Calculated properties

Task: estimate the GGA-PBE result for orthorhombic NiPtAl14 (Cmmm, #65).
Answer: computed band gap 0.00 eV